Calculated properties

formula	symmetry	functional	computed energy band gap [eV]
GaAlO₂	#46	r²SCAN	1.74